At the rMS-RPBEl level, Ag₂Ca₃Sn [P4/mmm, No. 123] shows an enthalpy of formation of -0.41 eV atom⁻¹.

At the SevenNet-0 (machine-learned potential) level, Al₇In₂ [P3̄1m, No. 162] shows an enthalpy of formation of 0.13 eV atom⁻¹.

According to DFT (LDA), Al₄Co₅Si [P4/mmm, No. 123] (remark: doubtful) has an enthalpy of formation of -0.68 eV atom⁻¹.

At the AM05 level, GaMgPt₆ [P4/mmm, No. 123] (remark: doubtful: it includes the strain energy of another functional's geometry) shows an enthalpy of formation of -0.51 eV atom⁻¹.

At the SevenNet-0 (machine-learned potential) level, CuRh₄Sc₅ [P4/mmm, No. 123] shows an enthalpy of formation of -0.91 eV atom⁻¹.

According to mBEEF, PdPt₅ [C2/m, No. 12] (remark: doubtful: it includes the strain energy of another functional's geometry) has an enthalpy of formation of -0.02 eV atom⁻¹.

At the rSCAN level, Mn2SbBi [R-3m] (remark: doubtful: it includes the strain energy of another functional's geometry) shows an enthalpy of formation of -0.06 eV atom⁻¹.

According to DFT (LDA), NbRuSi [P-62m] (remark: doubtful: it includes the strain energy of another functional's geometry) has an enthalpy of formation of -0.67 eV atom⁻¹.

At the RPA@r2SCAN level, CsBH2F2 [P-4m2] (Pmm2 order with 67% unlike pairs) shows an enthalpy of formation of -1.75 eV atom⁻¹.

According to DFT (r2SCAN), Fe₃Ni₃Pt₂ [R3m, No. 160] has an enthalpy of formation of -0.05 eV atom⁻¹.

According to WC, CuGeZr [I4/mmm, No. 139] (remark: doubtful: it includes the strain energy of another functional's geometry) has an enthalpy of formation of -0.66 eV atom⁻¹.

According to PET-MAD-S 1.6 (machine-learned potential), ordered Ta₀.₂₅Nb₀.₇₅As₀.₅Sb₀.₅ [Cm, No. 8] has an enthalpy of formation of -0.44 eV atom⁻¹.

According to hybrid DFT (HSE06), SrLi2SiTe4 [I222] has an enthalpy of formation of -0.98 eV atom⁻¹.

At the DFT (PBEsol) level, MgZr3N [Pm-3m] shows an enthalpy of formation of -0.83 eV atom⁻¹.

At the DFT (r2SCAN) level, AgIn₂NaSe₄ [Aem2, No. 39] (remark: doubtful: it includes the strain energy of another functional's geometry) shows an enthalpy of formation of -0.71 eV atom⁻¹.

At the DFT (LDA) level, Pt₃Ti₂ [Immm, No. 71] (remark: doubtful: it includes the strain energy of another functional's geometry) shows an enthalpy of formation of -0.94 eV atom⁻¹.

According to DFT (r2SCAN), ordered Hg₀.₅Mg₀.₂₅Zn₀.₂₅Se [Ama2, No. 40] has an enthalpy of formation of -0.69 eV atom⁻¹.

At the DFT (PBEsol) level, ordered Hf₀.₅Zr₀.₂₅Ti₀.₂₅Si [Pm, No. 6] shows an enthalpy of formation of -0.90 eV atom⁻¹.

At the PET-OMat-S (machine-learned potential) level, LaIrGa5 [P4/mmm] shows an enthalpy of formation of -0.55 eV atom⁻¹.

According to SevenNet-0 (machine-learned potential), Au2CoSn [F-43m] has an enthalpy of formation of 0.15 eV atom⁻¹.

According to DFT (r2SCAN), As₂LiPdSr₂ [P6̄m2, No. 187] has an enthalpy of formation of -1.14 eV atom⁻¹.

At the hybrid DFT (HSE06) level, ordered Zr₀.₇₅Ti₀.₂₅Bi [P3m1, No. 156] shows an enthalpy of formation of -0.32 eV atom⁻¹.

At the hybrid DFT (HSE06) level, Th3P4-type La₃Te₄ (remark: doubtful: it includes the strain energy of another functional's geometry) shows an enthalpy of formation of -1.83 eV atom⁻¹.

In experiments on Ba3N2 (phase not stated), the formation enthalpy is -368 kJ/mol (298 K). At the MACE-MPA-0 (machine-learned potential) level, Ba₃N₂ [C2/m, No. 12] shows an enthalpy of formation of -0.39 eV atom⁻¹.

When GeS (Pnma) is measured, the formation enthalpy is -69 kJ/mol (orthorhombic). According to PET-OMAD-S (machine-learned potential), orthorhombic GeS (remark: doubtful: it includes the strain energy of another functional's geometry) has an enthalpy of formation of -0.31 eV atom⁻¹.

At the DFT (r2SCAN) level, LaO₆Ru₂Sc [R3, No. 146] shows an enthalpy of formation of -2.31 eV atom⁻¹.

According to rev-vdW-DF2, Br₅HfIK₂ [I4mm, No. 107] has an enthalpy of formation of -1.79 eV atom⁻¹.

At the MACE-MPA-0 (machine-learned potential) level, PdSbSe [P213] shows an enthalpy of formation of -0.42 eV atom⁻¹.

At the PET-OMAD-S (machine-learned potential) level, Mg₅Sc₃ [Cmmm, No. 65] shows an enthalpy of formation of -0.02 eV atom⁻¹.

At the DFT (PBEsol) level, Ta4VW5 [P4/mmm] shows an enthalpy of formation of -0.08 eV atom⁻¹.

According to PET-OMat-S (machine-learned potential), Ba4AgAu2Bi [R-3m] has an enthalpy of formation of -0.65 eV atom⁻¹.

According to PET-OMat-S (machine-learned potential), Mo2Co3Si [P63/mmc] has an enthalpy of formation of -0.33 eV atom⁻¹.